1. Ba2SnMo2N4 (P1): r²SCAN average volume per atom 20.9 Å³ per atom